DFT results

Q: What does transition-state theory on ωB97M-V//r2SCAN+rVV10 give for trimethylindium adsorbed on a full inhibitor layer of (dimethylamino)trimethylsilane (bound by SiMe3(NMe2) + H* → SiC3H9* + C2H7N; 2.5 per nm²) on amorphous HfO₂ film surface with an areal OH density of 6.7/nm² (1.19 nm² supercell, gas pressure 10 Pa) (remark: not checked against measurements; one patch of a glass that a learned potential made; with estimated vibrations)?
A: The log10(equilibrium coverage) of the molecularly adsorbed species at 250 °C, as a fraction of sites and with reactions neglected is -8.3.

Q: What does transition-state theory on r2SCAN+rVV10 give for the reaction [CH2O3S]H* + RuO4 → [CH2O3S]ORuO2(OH)* at a full inhibitor layer of methanesulfonic acid (bound by MeSO3H → CH3SO3* + ½ H2; 5.6 per nm²) on bare TiN(100) (1.78 nm² cell, gas at 10 Pa) (remark: not checked against measurements; an unconfirmed saddle; its electronic state is in doubt; the adsorbed precursor is ionized, so this holds only at about one per cell; with estimated vibrations)?
A: The log10(r_net / s⁻¹) per site at 150 °C, competing reactions neglected is -11.8, the log10(r_net / s⁻¹) per site at 250 °C, competing reactions neglected is -9.7 and the log10(r_net / s⁻¹) per site at 350 °C, competing reactions neglected is -8.2.

Q: What does optB88-vdW//r2SCAN+rVV10 give for the reaction HfCl4 → HfCl3* + Cl* at a full inhibitor layer of (dimethylamino)trimethylsilane (bound by SiMe3(NMe2) → SiC3H9* + C2H6N*; 0.7 per nm²) on dried amorphous SiO2, with strained, exposed Si and 1.4 free OH per nm² (1.45 nm² cell) (remark: not checked against measurements; one patch of a glass that a learned potential made; the slab has a lower form)?
A: The saddle-point energy relative to the isolated reactants is -0.22 eV, the activation barrier from the adsorbed state is 0.82 eV, the E_TS(inhibited) − E_TS(uninhibited), each at its best site is 0.63 eV and the reaction energy from the separated reactants to the adsorbed products is -1.33 eV.

Q: What does rev-vdW-DF2//r2SCAN+rVV10 give for the reaction [C6H5N]H* + HfCl4 → [C6H5N]HfCl3* + HCl at a full inhibitor layer of aniline (bound by aniline → C6H6N* + ½ H2; 2.7 per nm²), less one molecule per cell, on clean (110) surface of tungsten (A = 1.48 nm² per cell) (remark: not checked against measurements)?
A: The overall reaction energy, separated reactants to separated products is -0.79 eV.